Calculated properties

## (11-20) ScRbO2 surface (#194), d_slab = 6.6 Å
PBE results
surface energy: 0.51 J/m²